Compound, Space group, Case, Theory, Result
Nb₅B₆, "Cmmm, orthorhombic", ε_biax = -0.5% in the (001) plane, DFT-r2SCAN, first-shell Nb bond distance (max.) 2.565 angstrom; (001) out-of-plane strain 0.331 %
SnSi₆C₃Ge₄, "Cm, monoclinic", -, MS1, N(E) within ~0.4 eV of E_F 0.167 states/eV per atom
Ca₂Ir₃As₄, "P4mm, tetragonal", -, DFT-r2SCAN, V/N 19.1 Å³ per atom
Sr₄Sn₃O₁₀, "I4/mmm, tetragonal", -, r²SCAN+rVV10, calculated electronic band gap 2.61 eV
La2Cu3AlSn4, P-4m2, -, DFT-PBEsol, V/N 21.5 Å³ per atom
RbCrI₃, "C2/m, monoclinic", -, DFT-HSE06, mean first-shell distance ⟨R⟩ for the I site 2.857 angstrom
MgZn4STe4, I-4m2, "+4.5% uniaxial strain along [110], other dimensions held", DFT-PBEsol, hole eff. mass (directional harmonic avg.) 0.230 mₑ; energy relative to the unstrained structure 11.05 meV atom⁻¹; stress along the uniaxial loading direction (positive for tension) 2.971 GPa
Nb₄Pd₃, "P6/mmm, hexagonal", -, DFT-PBEsol, softest optical mode frequency at q = 0 (negative if unstable) 90.83 cm-1
NbRu₃, "I4/mmm, tetragonal", [001] axis strained uniaxially by -3.6%, MS1, N(E) within ~0.2 eV of E_F 1.043 states/eV per atom; mean Fermi velocity ⟨v_F⟩ 4.522 10⁵ m/s; energy relative to the unstrained structure 15.91 meV atom⁻¹; stress along the uniaxial loading direction (positive for tension) -9.080 GPa
C₁₄H₁₈Br₂At₂N₂, "P1̄, triclinic", [100] axis strained uniaxially by +0.75%, DFT-r2SCAN, unit-cell edge length a 7.787 angstrom; cell parameter along the b axis 8.391 angstrom; lattice parameter c 8.742 angstrom; density ρ 2.598 g cm⁻³; mean nearest-neighbour (NN) spacing 1.298 angstrom; minimum first-shell distance around N 1.351 angstrom
Ti₂RuAl₂, "R3m, rhombohedral", -, SevenNet-0 (machine-learned potential), formation energy from the elements -0.36 eV/atom
CuAgP2O4, P1, -, MACE-MPA-0 (machine-learned potential), Hill-averaged shear modulus G_H 17.66 GPa; Hill Young's modulus E_H 46.67 GPa; isotropic Poisson ratio (VRH) 0.322; aggregate compressional wave velocity V_P 4.133 km s⁻¹; polycrystalline transverse sound velocity 2.120 km s⁻¹; Debye temperature derived from elastic moduli 282.2 K